Calculated properties

Crystal & Space group & Case & Functional & Remark & Result \\
\hline
Ga$_2$Zr$_2$La & I4/mmm, #139 & - & MACE-MPA-0 (machine-learned potential) & - & heat of formation -0.41 eV/atom \\
AlB2PAs2 & Imm2 & neutral As vacancy, 30-atom cell, from the pure elements & HSE06 & doubtful: it includes the strain energy of another functional's geometry & E$_f$ 5.00 eV \\
NiLaGe$_2$(001) & Cmcm, #63 & film 6.3 angstroms in thickness & PET-OMat-S (machine-learned potential) & - & surface energy per unit area 1.06 J/m2 \\
Al$_6$ZnPdSr$_2$ & R$\bar{3}$, #148 & Si substitutional on Al (SiAl), sublattice concentration 1/24 & AM05 & - & mean density of states in a window of roughly ±0.4 eV centred on E$_F$ 0.312 states/eV per atom \\
AcCsS$_2$(11$\bar{2}$0) & R$\bar{3}$m, #166 & film 6.6 angstroms in thickness & PBEsol & - & surface energy per unit area 0.66 J/m2 \\
Cd$_4$Mg$_2$Se$_2$S$_3$Te & Cm, #8 & - & PET-OMAD-S (machine-learned potential) & - & heat of formation -0.76 eV/atom \\
YZnPS & - & Se substituting for S in a sheet, 1 in 8 & HISS & - & theoretical largest eigenvalue gap in the neighborhood of the Fermi level 2.164 eV; theoretical ε(lowest unoccupied) − ε(highest occupied) 2.164 eV \\
Zn$_4$MoTi$_5$(110) & P4/mmm, #123 & film 6.7 angstroms in thickness & r2SCAN & - & mean density of states in a window of roughly ±0.2 eV centred on E$_F$ 1.020 states/eV per atom \\
AgPd$_2$Sr$_5$ & Fmmm, #69 & neutral Sr monovacancy (VSr) (3-fold site), supercell size: 32 atoms, reference: pure elements & HSE06 & doubtful: it includes the strain energy of another functional's geometry & E$_f$ 1.18 eV \\
Sn$_2$AuNi$_2$Sb$_2$(10$\bar{1}$1) & R$\bar{3}$m, #166 & film 11.0 angstroms in thickness & r2SCAN & - & surface energy per unit area 0.59 J/m2 \\
W$_5$Ta$_2$ & R$\bar{3}$m, #166 & - & HISS & - & mean density of states in a window of roughly ±0.4 eV centred on E$_F$ 0.310 states/eV per atom \\
VHf$_6$Sb$_2$ & P31m, #157 & neutral Sb monovacancy (v$_{\mathrm{Sb}}$), 27-atom supercell & SCAN+rVV10 & - & mean density of states in a window of roughly ±0.4 eV centred on E$_F$ 0.824 states/eV per atom \\
Fe5Co6Al & Immm & - & EAM (force field) & - & G$_{VRH}$ 67.14 GPa; isotropic Young's modulus in the Voigt–Reuss–Hill (VRH) scheme 178.3 GPa; Hill-averaged Poisson ratio 0.328; polycrystalline longitudinal sound velocity 5.778 km s⁻¹; aggregate shear-wave velocity V$_S$ 2.924 km s⁻¹; θ$_D$ from the mean sound velocity 430.7 K \\
MoNbTi(11$\bar{2}$0) & P3m1, #156 & film 11.2 angstroms in thickness & PBEsol & - & surface energy per unit area 2.42 J/m2 \\
AlSc$_2$N & P6$_3$/mmc, #194 & C substitutional on N (CN), 25% C substitution & HSEsol & - & mean density of states in a window of roughly ±0.4 eV centred on E$_F$ 0.374 states/eV per atom \\
MgCd2S3 & Immm & (001) surface, 11.3 Å film & HSE06 & - & theoretical smallest direct gap 1.451 eV \\
Au$_8$TaSc & P4/m, #83 & - & MACE-MPA-0 (machine-learned potential) & - & K$_0$ 149 GPa \\
CuAuNi$_2$(110) & P4mm, #99 & film 5.7 angstroms in thickness & HSE06 & - & mean density of states in a window of roughly ±0.2 eV centred on E$_F$ 0.244 states/eV per atom; spin polarization P close to the Fermi level 0.99 %; largest atomic spin magnetic moment 1.013 μ_B \\
Mg$_2$Sr$_2$SiGe & P4mm, #99 & neutral Si monovacancy (VSi), 24-atom supercell & PBEsol & - & mean density of states in a window of roughly ±0.4 eV centred on E$_F$ 0.381 states/eV per atom \\
CrNa$_2$KO$_4$ & I$\bar{4}$2m, #121 & Sr substitutional on K (SrK), sublattice concentration 1/4 & r2SCAN & - & mean density of states in a window of roughly ±0.4 eV centred on E$_F$ 0.240 states/eV per atom; spin polarization P close to the Fermi level 100 %; total spin magnetic moment of the cell 5 μ_B; largest atomic spin magnetic moment 1.048 μ_B \\
ordered MgIn$_{4.5}$Ga$_{0.5}$ & P4/mmm, #123 & neutral In self-interstitial (In$_{\mathrm{i}}$), supercell size: 24 atoms, reference: pure elements & PBEsol & - & E$_f$ 0.43 eV \\
Co2NiAl & I-4m2 & - & HSE06 & - & mean density of states in a window of roughly ±0.2 eV centred on E$_F$ 0.372 states/eV per atom; spin polarization P close to the Fermi level -27.16 %; largest atomic spin magnetic moment 1.911 μ_B \\
Al$_4$GaAg$_3$Ba$_2$ & P$\bar{4}$m2, #115 & - & r2SCAN & - & heat of formation -0.26 eV/atom \\
Pt3Te8 & R-3 & neutral H interstitial, 33-atom cell & r2SCAN & - & max. displacement of host atoms 0.074 Å \\
CaO$_2$(100) & Pna2$_1$, #33 & film 10.5 angstroms in thickness & r2SCAN & - & surface energy per unit area 1.30 J/m2 \\
IrScLiSb(110) & F$\bar{4}$3m, #216 & film 9.0 angstroms in thickness & PBEsol & - & electron work function 2.79 eV \\
AlLuO$_3$ & Imma, #74 & In substitutional on Al (InAl), sublattice concentration 1/8 & r2SCAN & - & lattice parameter along the a axis 5.226 Å; unit-cell parameter b 7.561 Å; lattice constant c 5.224 Å; avg. dopant–NN distance (6 neighbors) 2.084 Å; ΔV$_{atom}$/V$_{atom}$ 4.064 % \\
NbSn$_3$TiS$_{10}$ & P3m1, #156 & neutral Sn monovacancy (VSn) (site 1 of 3), supercell size: 45 atoms, reference: pure elements & LDA & doubtful: it includes the strain energy of another functional's geometry & E$_f$ 5.78 eV \\
PtNi2Cu5 & I4/mmm & (100) surface, 5.4 Å film & HISS & doubtful & electron work function 4.52 eV \\
Pd$_{13}$Rh$_2$(100) & P$\bar{1}$, #2 & film 9.0 angstroms in thickness & HSE06 & - & electron work function 4.79 eV \\
CuPt$_2$W & P4/mmm, #123 & - & PET-MAD-S 1.6 (machine-learned potential) & - & cell volume per atom 14.5 A^3/atom \\
Cu2Ga2TeS3 & C2 & - & r2SCAN & - & heat of formation -0.59 eV/atom \\